Simulation summary

* amorphous InGaZnO4 of low density (4.75 g/cm³), H atom (neighbours Ga at 1.59 Å (which has 3 O), In at 2.33 Å (5 O); nearest O at 2.60 and 2.71 Å) at an O vacancy holding one H (charge +1; as H on metal; the missing O was bonded to 2 In and 1 Ga; nearest metals Ga at 1.8 Å, In at 2.3 Å, In at 2.4 Å, Ga at 3.3 Å and Zn at 3.4 Å): HSE06 on r2SCAN geometries (remark: such values missed their lab check, which had only other elements; a learned potential made the glass) ²H QCC (C_Q) 0.080 MHz, quadrupolar asymmetry parameter η$_{Q}$ 0.03
* SiCl/Pt(111), 1.29 nm² of surface per periodic cell: r2SCAN+rVV10//rev-vdW-DF2 (remark: the surface itself rearranges; at best metastable in rev-vdW-DF2) average formation energy per adsorbate at a coverage of 8.6 nm⁻², relative to gas-phase SiH$_{4}$, HCl and H$_{2}$ -2.92 eV, average formation energy per adsorbate at a coverage of 9.3 nm⁻², relative to gas-phase SiH$_{4}$, HCl and H$_{2}$ -2.70 eV
* the gas-phase dissociation ZrCl(OEt) → Zr(OEt) + Cl: r2SCAN-D4//ωB97X-D3(BJ) (remark: not checked against measurements; a ground state's spin is unsure) 0 K bond dissociation energy 5.38 eV
* gas-phase reaction InH3(NH3) → InH3 + NH3: a collision-limit estimate on r2SCAN-D4//PBE0-D3(BJ) (remark: not checked against measurements) log10 of an upper bound on the high-pressure rate constant in s⁻¹ at 200 °C 7.9, log10 of an upper bound on the high-pressure rate constant in s⁻¹ at 300 °C 9.3, log10 of an upper bound on the high-pressure rate constant in s⁻¹ at 400 °C 10.3